Calculated properties

the reaction Ru(cymene)(tmm)* → Ru(CH2C(CH)CH2)(cymene)* + H* on Ru(0001) precovered with 7.5 O per nm² (1.59 nm² cell, cymene: p-cymene, tmm: trimethylenemethane) was studied in harmonic transition-state theory on rev-vdW-DF2 (remark: this method missed its lab check on clean surfaces' barriers; any barrier to entering the layer is left out; may be too fast, as any rise to the separated fragments isn't counted), where its log10 of the reaction probability per collision from the gas (300 °C, if the layer doesn't block it) equals 0.0. Within LAK ΔSCF on r2SCAN geometries, an O atom (neighbours Ga at 1.85 Å (which has 4 O), Ga at 1.87 Å (3 O), Ga at 1.92 Å (4 O); 2.62 Å from the defect) at an O vacancy holding two H (charge 0; as two H on metals; the missing O was bonded to 3 Ga; nearest metals Ga at 1.9 Å, Ga at 2.0 Å, Ga at 2.1 Å, Ga at 3.7 Å and Ga at 3.9 Å) in amorphous oxide of In and Ga in the atomic ratio 1:5 (remark: not checked against measurements; a learned potential made the glass) is found to have a core-level O 1s binding-energy shift (relative to its element's mean in the defect-free film) of 0.58 eV. Within harmonic transition-state theory on r2SCAN+rVV10//rev-vdW-DF2, the decomposition of SiBr2Cl* into SiBr2* and Cl* over the Mo/Si-terminated (110) facet of MoSi2 in its tetragonal phase (remark: the same calculation in rev-vdW-DF2 missed its lab check on barriers; the saddle has no imaginary mode on a rigid slab) is found to have a log10 of the forward rate constant in s⁻¹ (200 °C) of 8.9, a log10 of the forward rate constant in s⁻¹ (300 °C) of 9.5, a log10 of the forward rate constant in s⁻¹ (400 °C) of 10.0 and a log10 of the backward rate constant in s⁻¹ (300 °C, per site at unit coverages) of 7.4. the H2C2O4-mediated scission of the Ga–N bond of the GaN cluster model Ga(OH)2(H2O)-NHGa(OH)2(H2O) in water (3 added explicit waters, c(etchant) = 1 mol/L, via initial addition of the new group to the metal) was studied in ωB97M-V/SMD//B3LYP-D4 (remark: this method missed its lab check; includes the metal's uptake of water; the metal may hold too few waters; forms with a further bridge, which can be much lower, were left out), where its electronic energy of the reactant complex relative to the separated reactants equals -107.2 kJ/mol, its electronic energy of the first transition state relative to the separated reactants (Ga-O forms and H transfer) equals -100.6 kJ/mol, its electronic energy of the first intermediate relative to the separated reactants (with the bond whole and a new group other than water on the metal) equals -120.1 kJ/mol, its electronic energy of the second transition state relative to the separated reactants (Ga-O forms) equals -116.6 kJ/mol and its electronic energy of the second intermediate relative to the separated reactants (with the bond whole and a new group other than water on the metal) equals -166.7 kJ/mol. Mg diffusion along the Σ5(210)[001] STGB in fcc Rh was studied in r2SCAN (remark: this method missed its lab check), where its energy of the substitutional Mg above the most stable state of Mg there equals 0.00 eV, its energy of the pair of substitutional Mg and a vacancy on Rh sites above the most stable state of Mg there equals 0.58 eV and its energy of the Mg interstitial or interstitialcy above the most stable state of Mg there equals 1.11 eV. Within rev-vdW-DF2//r2SCAN+rVV10, the removal of one surface atom as NbI(g) on clean Nb(110) surface after uptake of 9.8 I atoms/nm² (A = 0.92 nm² per surface cell) (remark: not checked against measurements; a rebuilt layer, which a real surface needn't reach; an upper bound) is found to have a removal energy (at the easiest site found, with any ligands taken from the surface) of 6.09 eV. A C atom (in CH3; bonded to 3 H, and to O of the surface) of reacted AlMe2Cl (split into CH3AlCl (on Cu and O) and CH3O (with O from the slab, with no bond to the surface)) on bare Cu2O(111) (coverage 0.81 per nm²) was studied in PBEsol ΔSCF on r2SCAN+rVV10 geometries (remark: not checked against measurements; another termination may be more stable; the surface is metastable, as it has a lower form; other products may be lower; less sure, as electrons probably drifted into a level that the hole pulls down), where its core-level C 1s binding-energy shift (relative to C bonded to 3 H and Al in gaseous AlMe2Cl) equals 1.60 eV. Within LAK on r2SCAN geometries, an O atom (neighbours Ga at 1.75 Å (which has 4 O), Ga at 1.82 Å (3 O); 2.9 Å from the defect) at an O vacancy holding one H (charge -1; as H on metal; the missing O was bonded to 3 Ga; nearest metals Ga at 1.9 Å, Ga at 1.9 Å, Ga at 2.0 Å, Ga at 2.6 Å and Ga at 3.2 Å) in amorphous Ga2O3 (remark: such values missed their lab check; a learned potential made the glass; metals trap two of the electrons; the sign means little, as η is near 1) is found to have a quadrupole coupling C_Q of ¹⁷O of -4.70 MHz and a field-gradient asymmetry η of 0.98. Within HSE06, Ga_{Mg}-Ga_{Mg} in MgO (space group Fm-3m) (charge +1, spin 1/2, about C2v symmetry, nucleus: O with 1 Ga at 2.03 Å and 5 Mg at 2.12 to 2.20 Å, 3.67 Å from the atom with the most spin, mean of 2 alike) (remark: this charge is never the stable one) is found to have a principal ¹⁷O hyperfine value (smallest in size) of -9.26 MHz, a principal ¹⁷O hyperfine value (middle in size) of -9.29 MHz, a principal ¹⁷O hyperfine value (largest in size) of -10.4 MHz and a core-polarization part of the isotropic ¹⁷O hyperfine coupling of -0.11 MHz. an O vacancy near the o-HfO2(100)/a-SiO2 interface (5.0 Å into the amorphous SiO2 from interface 1, total charge 0, reaction: Si-Si + a free H atom → Si• + H-Si, or a bridge of H) was studied in HISS (remark: one path at one site in one model; an end point may not be fully relaxed; may include a change elsewhere in the stack; more than one step, with one saddle converged; not checked against measurements), where its energy of the transition state relative to the neutral site alone and a free H atom equals 0.09 eV. The ligand transfer F* + SiBr4 → Br* + SiFBr3, which hands Br to a top Al atom (originally bonded to 6 F) on α-AlF3(01-12) at the hexacoordinated surface site (A = 1.92 nm² per surface cell) was studied in RPBE//r2SCAN+rVV10 (remark: r2SCAN+rVV10 missed its lab check on barriers; a more strongly bound state lies off this path; the saddle may be that of another motion), where its overall barrier (largest rise from any state to a later one, desorption included) equals 1.23 eV. Within r2SCAN ΔSCF on r2SCAN+rVV10 geometries, a surface O atom (bonded to 4 La; 1.0 Å below the adsorbate-free surface's top heavy atom) beside reacted SiH2Cl2 (split into ClH2Si (on La and O) and Cl (on La)) on pristine hexagonal La2O3(0001) (surface concentration Γ = 0.83 nm⁻²) (remark: its lab check passed, but had no case like this; the substrate's O line converged slowly; other products may be lower) is found to have an initial-state part of the O 1s shift (relative to the substrate's own line) of -0.31 eV. the post-reactive complex for In(CH3)3 + SnCl4 → In(CH3)2Cl + Sn(CH3)Cl3 (ligand exchange, gas phase) (S = 0) was studied in PW6B95-D3(BJ)//ωB97X-D3(BJ) (remark: not checked against measurements), where its enthalpy at 298 K relative to the separated reactants equals -145.7 kJ/mol. interstitial O in amorphous In-Ga-Zn oxide (In:Ga:Zn = 1:1:2) (at a site where it rests at charge 0 as a peroxide ion, with O bonded to Ga at 1.97 Å, Ga at 2.05 Å, and O bonded to Ga at 1.92 Å, Zn at 1.95 Å, Fermi level at the conduction band minimum, against ½O2) was studied in HSE06 (remark: a learned potential made the glass; not checked against measurements, and a related check on crystals missed; one site in one model; includes a lasting rearrangement of the glass), where its formation energy (charge -2) equals -1.03 eV. the decomposition of chemisorbed or physisorbed CH2C(C)CC to surface-bound CHC(C)CC and H on Al/Ru-terminated RuAl(110) was studied in harmonic transition-state theory on rev-vdW-DF2 (remark: this method missed its lab check on barriers), where its log10 of the forward rate constant in s⁻¹ (200 °C) equals 3.4, its log10 of the forward rate constant in s⁻¹ (300 °C) equals 5.1, its log10 of the forward rate constant in s⁻¹ (400 °C) equals 6.2 and its log10 of the backward rate constant in s⁻¹ (300 °C, per site at unit coverages) equals 9.3. A Ga atom (bonded to 4 O; 2.43 Å from the defect) at interstitial H (charge -1; as a hydroxyl; nearest metals Ga at 2.4 Å, Ga at 2.5 Å, Ga at 2.7 Å, Ga at 2.8 Å and In at 3.2 Å) in amorphous oxide of In and Ga in the atomic ratio 1:2 was studied in HSE06 on r2SCAN geometries (remark: such values missed their lab check; a learned potential made the glass; it may ionize in a larger cell; metals trap two of the electrons, and in HSE06 such forms are almost never as stable as charge +1), where its quadrupole coupling C_Q of ⁷¹Ga equals 20.2 MHz. Within r2SCAN-D4//ωB97X-D3(BJ), the gas-phase oxidative addition Ir(acac)(cod) + SiH2Cl2 → Ir(SiH2Cl)(acac)(cod)Cl (acac: acetylacetonate, cod: 1,5-cyclooctadiene) (remark: the same calculation in ωB97M-V missed its lab check on activation energies) is found to have an activation enthalpy at 298 K (from separated reactants, singlet path) of 29.2 kJ/mol. An N dangling bond (backed by two Si) with Se in place of the N (charge +1; spin moment 1 μB; 4.2 Å into the amorphous Si3N4 from the interface; nearest its centre are Se at 0.0 Å, Si at 2.2 Å and Si at 2.3 Å) in a stack of layer of SiO2 on top of Si3N4 was studied in PBEsol on HSE06 geometries (remark: atoms' shifts narrowly missed their lab check; one small model of the interface), where its initial-state Si 2p binding-energy shift caused by the defect (one atom 2.2 Å from the defect's centre) equals 0.51 eV, its initial-state Si 2p binding-energy shift caused by the defect (one atom 2.3 Å from the defect's centre) equals 0.97 eV, its initial-state N 1s binding-energy shift caused by the defect (one atom 2.5 Å from the defect's centre) equals 0.94 eV, its initial-state N 1s binding-energy shift caused by the defect (one atom 2.8 Å from the defect's centre) equals 0.55 eV, its initial-state N 1s binding-energy shift caused by the defect (one atom 2.9 Å from the defect's centre) equals 0.82 eV and its initial-state N 1s binding-energy shift caused by the defect (one atom 3.0 Å from the defect's centre) equals 0.72 eV. 3C-SiC (F-43m) with Pb on 1.56% of the C sites (7.6×10²⁰ cm⁻³) (periodic array of neutral dopants, at the undoped r2SCAN lattice, no spin-orbit coupling) was studied in TASK on r2SCAN geometries (remark: not checked against measurements), where its dopant scattering potential for electrons (rms matrix element times cell volume, between states 1.44 Å⁻¹ apart and 0.00 eV from the band edge) equals 150 eV Å³. a free-standing Hf0.5Zr0.5O2 slab (parent phase: polar orthorhombic Pca21, orientation: (001), cation layers: 6) (polarization along c, alternating Hf and Zr planes, 1×2 surface cell, 2 × (OH⁻ on +P, H⁺ on −P), 2 Sc on Hf sites and 1 O vacancy per 53 Å² cell, dopants mid-film) was studied in r2SCAN+rVV10 (remark: not checked against measurements), where its mean effective coordination number of Sc equals 5.7, its mean bond length of Sc equals 2.132 Å, its mean Bader charge of Sc equals 2.11 e, its shortest distance from Sc to Sc equals 3.34 Å, its shortest distance from Sc to O vacancy equals 2.01 Å and its mean change in the bond vectors far from the dopants equals 0.14 Å. gaseous NbCl5(AsH3) (name: (arsine)pentachloroniobium) was studied in binary-encounter-Bethe (BEB) theory on G0W0 levels//ωB97X-D3(BJ) (remark: not checked against measurements), where its electron-impact ionization rate coefficient (Maxwellian electrons, kT = 2 eV) equals 6e-16 m³/s, its electron-impact ionization rate coefficient (Maxwellian electrons, kT = 3 eV) equals 5.6e-15 m³/s, its electron-impact ionization rate coefficient (Maxwellian electrons, kT = 5 eV) equals 3.9e-14 m³/s and its electron-impact ionization rate coefficient (Maxwellian electrons, kT = 10 eV) equals 2e-13 m³/s. Within harmonic transition-state theory on r2SCAN+rVV10//rev-vdW-DF2, the reaction AlH3(N(CH3)3)* → AlH3* + N(CH3)3* on Al/Cu-terminated θ-CuAl2(101) (remark: the same calculation in rev-vdW-DF2 missed its lab check on barriers; a bond is so stretched that an adsorbate may be little more than its pieces; the barrier may be far too high, as the path may not begin at the reactant's lowest pose; it probably has a faster way to split) is found to have a log10 of the forward rate constant in s⁻¹ (200 °C) of 5.4, a log10 of the forward rate constant in s⁻¹ (300 °C) of 6.9 and a log10 of the forward rate constant in s⁻¹ (400 °C) of 7.9. NbAl3 (space group I4/mmm) (D0₂₂, (001)[010] shear, other stress components relaxed) was studied in r2SCAN (remark: past the first instability in r2SCAN), where its lowest phonon frequency (over a small supercell's wavevectors without the translations, negative if imaginary, at 24.5% shear strain) equals -0.70 THz and its lowest phonon frequency (over a small supercell's wavevectors without the translations, negative if imaginary, at 28% shear strain) equals -2.01 THz. Within PBE0-D3(BJ)/SMD//B3LYP-D4, the aqueous cleavage of the Si-Si bond of SiF3-SiF3 (a cluster model of silicon) by water (3 further explicit waters, in pure water, associative path) (remark: this method missed its lab check) is found to have a Gibbs energy of the reactant complex relative to the separated reactants (25 °C) of -0.5 kJ/mol, a Gibbs energy of the first transition state relative to the separated reactants (2 Si-O bonds form, 25 °C) of 3.6 kJ/mol, a Gibbs energy of the first intermediate relative to the separated reactants (adduct, 25 °C) of -22.8 kJ/mol, a Gibbs energy of the second transition state relative to the separated reactants (Si-O breaks and H transfer, 25 °C) of -5.0 kJ/mol, a Gibbs energy of the second intermediate relative to the separated reactants (adduct, 25 °C) of -27.3 kJ/mol and a Gibbs energy of the third transition state relative to the separated reactants (Si-Si breaks, 25 °C) of 30.4 kJ/mol. Within transition-state theory on PBEsol with r2SCAN+rVV10's prefactor, a single W adatom on Au-substituted Ta(110) (Au in 1/4 of the top layer) (remark: not checked against measurements; the added element's arrangement is assumed; the prefactor is assumed, and may be tenfold off) is found to have a rate per path of exchange with a surface atom (25 °C) of 5.8e-06 s⁻¹, a rate per path of exchange with a surface atom (100 °C) of 0.021 s⁻¹, a rate per path of exchange with a surface atom (250 °C) of 230 s⁻¹ and a rate per path of exchange with a surface atom (400 °C) of 41000 s⁻¹. (Al, Mo) co-doped monoclinic HfO2 (P21/c) with 6.25% Al and 3.12% Mo on the cation sites (unstressed, disorder represented by a single Hf29Al2MoO64 quasirandom cell) was studied in r2SCAN (remark: not checked against measurements), where its shortest edge of the pseudocubic cell equals 5.091 Å, its middle edge of the pseudocubic cell equals 5.128 Å and its longest edge of the pseudocubic cell equals 5.311 Å. R3m-structured InGaZnO₄ with 7.7×10²⁰ Pb atoms per cubic centimeter in place of 6.25% of its Ga atoms (crystal with Ga and Zn in separate layers, periodic array of neutral dopants, at the undoped r2SCAN lattice, no spin-orbit coupling) was studied in r2SCAN (remark: not checked against measurements; its carriers are neither clearly free nor bound; the conduction band edge is ill-defined), where its shift on doping of the lowest level into which the conduction band edge splits (majority spin) equals -0.660 eV, its spectral weight of the lowest level into which the conduction band edge splits (majority spin) equals 57 %, its shift on doping of the second-lowest level into which the conduction band edge splits (majority spin) equals 0.604 eV and its spectral weight of the second-lowest level into which the conduction band edge splits (majority spin) equals 42 %. Within PBEsol, La/Na co-substituted Sr5Ti4O13 (Ruddlesden-Popper phase, 2 La and 2 Na replacing Sr in 2 f.u.) (lowest arrangement found, stress-free, space group Cc, the ideal Ruddlesden-Popper cell's axes a ≤ b) (remark: the same calculation in r2SCAN+rVV10 missed its lab check; the cell is polar, so this may be a frozen ferroelectric's response; its symmetry isn't settled) is found to have a soft-mode frequency along a of 5 cm-1, a soft-mode frequency along b of 5 cm-1, a soft-mode frequency along c of 372 cm-1, a soft-mode share of the ionic permittivity along a of 0.12, a soft-mode share of the ionic permittivity along b of 0.12 and a soft-mode share of the ionic permittivity along c of 0.24. An ordered monolayer of the thiol C6HF5S (R-SH → RS* + H*, R = pentafluorophenyl, H* on a surface anion) on clean (-111) surface of monoclinic ZrO2 (coverage 2.25 molecules nm⁻², 1 per surface cell) was studied in rev-vdW-DF2 (remark: this kind of calculation missed its lab check; such tilts were far too large), where its tilt of the tails from the surface normal equals 52 degrees. A Ga_{Sb} center in orthorhombic Sb2S3 (Wyckoff 4c, CN = 5 (S), d_avg = 2.70 Å, μi = μi(elemental phase)) was studied in rev-vdW-DF2 with HSE06 band edges (remark: not checked against measurements), where its formation energy with Fermi level in mid gap equals -0.27 eV and its most stable charge with Fermi level in mid gap equals 0.00 e. An O atom (bonded to 3 In; 3.35 Å from the defect) at interstitial H (charge +1; as a hydroxyl; nearest metals In at 2.6 Å, In at 2.6 Å, In at 3.0 Å, In at 3.4 Å and In at 3.4 Å) in amorphous oxide of In and Ga in the atomic ratio 1:1 was studied in r2SCAN (remark: such values missed their lab check; a learned potential made the glass), where its quadrupole coupling C_Q of ¹⁷O equals 5.42 MHz and its field-gradient asymmetry η equals 0.19. An O atom (bonded to 3 In and 1 Ga; 2.83 Å from the defect) at interstitial H (charge -1; as H on metal; nearest metals In at 1.8 Å, In at 1.9 Å, In at 2.8 Å, Ga at 3.1 Å and In at 3.5 Å) in non-crystalline In–Ga–Zn oxide with [In]:[Ga]:[Zn] = 5:1:6 was studied in LAK on r2SCAN geometries (remark: such values missed their lab check; a learned potential made the glass; usually not the lowest form at this charge; includes a lasting rearrangement of the glass), where its quadrupole coupling C_Q of ¹⁷O equals -1.56 MHz.